Computed values

Compound & Symmetry & Case & Method & Average electron effective mass [m₀] \\
\hline
BrCs₃I₂ & C2/m & +3% equibiaxial strain in (010), other strain components zero & DFT-PBEsol & 0.29 \\